Calculated properties

Calculations on F trapped at a vacancy of Al in Mo₃Al (space group No. 223) (fluorine with 5 Mo in its first coordination shell) with r²SCAN yield a minimum F-Mo distance of 2.16 Å and a distance from F to the nearest ideal Al lattice site (vacant) of 0.89 Å. With GGA-PBEsol, we obtain for W migration by the vacancy mechanism in fluorite-type CoSi2 (space group Fm-3m) (path: the lowest for long-range travel, on Co's site, paired with a vacancy of Co) (remark: not checked against measurements) a diffusion barrier of 2.58 eV, a pressure derivative of the migration barrier, dE_m/dP of 4.9 Å^3, a dE_m/dε for in-plane biaxial strain, (001) plane (ε > 0 in tension, min. over orientations) of -170 meV/%, a maximum ∂Em/∂ε_biax over orientations, (001) plane, tensile strain positive of 101 meV/%, a (∂Em/∂ε)_min over orientations, uniaxial stress along [100], tension positive of -106 meV/% and a largest (most positive) strain coefficient of the migration energy among orientations, under uniaxial tension along [100] of 62 meV/%. With r²SCAN, we obtain for an In atom (neighbours O at 2.10, 2.18, 2.19, 2.20, 2.24 and 2.35 Å; nearest metal In at 3.12 Å; 2.69 Å from the defect) at interstitial H (charge 0; as H on metal; nearest metals Zn at 1.8 Å, In at 2.0 Å, In at 2.7 Å, Zn at 2.9 Å and Zn at 3.6 Å) in amorphous oxide with a metal composition of In:Ga:Zn = 5:1:3 (remark: a learned potential made the glass; the structure isn't a minimum in HSE06; this method's Ga and In couplings were 30 to 70% too small in two measured radicals; the isotropic part lacks core polarization; this form is never the stable one in HSE06) a Fermi contact term for ¹¹⁵In of -58.1 MHz, a ¹¹⁵In hyperfine interaction along the principal axis of weakest coupling of -56.8 MHz, a ¹¹⁵In hyperfine coupling tensor principal component (intermediate in magnitude) of -58.3 MHz and a largest-magnitude principal value of the ¹¹⁵In hyperfine tensor of -59.3 MHz. Calculations on the reaction MoBr4(g) + 4 SiH3N(CH3)2(g) → MoSi2(s) + 4 CH3NCH2(g) + 2 SiBr2(g) + 8 H2(g) with CCSD(T) with measured sublimation enthalpies and rev-vdW-DF2's formation energy of the solid yield a 298 K reaction enthalpy of 3.29 eV. Calculations on the reaction OH* + aniline → NHPh* + H2O on hydroxylated m-ZrO₂(1̄11) with 4.5 bridging OH/nm² (1.33 nm² surface unit cell, gas-phase pressure of 10 Pa) with transition-state theory on ωB97M-V//r²SCAN+rVV10 (remark: not checked against measurements) yield a kB T² d ln k_des/dT for the gaseous product at 250 °C of 1.14 eV and a log10(k_des/s⁻¹) of the gaseous product at 250 °C of 5.9. Calculations on the reaction Mo(C6H6)2(g) + 6 O2(g) → Mo(s) + C6H6(g) + 6 CO2(g) + 3 H2(g) with optB88-vdW//rev-vdW-DF2 (remark: this method missed its lab check, putting depositions too far uphill) yield an electronic energy change of the reaction, ΔE of -25.26 eV, a thermodynamic driving force as ΔG of reaction at 200 °C, each gas at 1 bar of -27.34 eV, a thermodynamic driving force as ΔG of reaction at 300 °C, each gas at 1 bar of -27.70 eV and a thermodynamic driving force as ΔG of reaction at 400 °C, each gas at 1 bar of -28.07 eV. Calculations on Hf on In's site next to interstitial O in InGaZnO4 (space group P2/m) (Ga and Zn ordered in rows, charge 0, spin 1/2, on the In site with 6 O at a mean 2.19 Å, about Cs symmetry, nucleus: Ga with 5 O at 1.87 to 2.16 Å, 4.45 Å from the atom with the most spin, mean of 2 alike) with DD-PBE0 on HSE06 geometries (remark: this charge is never the stable one; the isotropic part lacks core polarization) yield a gallium-69 contact hyperfine constant of -1.90 MHz and an axial hyperfine coupling constant b of ⁶⁹Ga (with A∥ = a + 2b) of 0.20 MHz. With transition-state theory on r²SCAN+rVV10, we obtain for the etch step CHF3(g) → CHF2 (on 1 Ir) + F (on 1 Ir) (CHF3 breaking its C-F bond) on pristine Ir(111) surface (simulation cell with a 1.02 nm² cross-section parallel to the surface) (remark: not checked against measurements; a structure isn't fully relaxed) a log10 r (r in s⁻¹ per free site) from the gas phase at 1 Torr, 25 °C of -24.7, a log10 r (r in s⁻¹ per free site) from the gas phase at 1 Torr, 250 °C of -12.9, a log10 r (r in s⁻¹ per free site) from the gas phase at 1 Torr, 600 °C of -6.3, a log10 of the surface reaction rate constant in s⁻¹ at 25 °C, from the adsorbed state of -18.7, a log10 of the surface reaction rate constant in s⁻¹ at 250 °C, from the adsorbed state of -5.3 and a log10 of the surface reaction rate constant in s⁻¹ at 600 °C, from the adsorbed state of 1.8.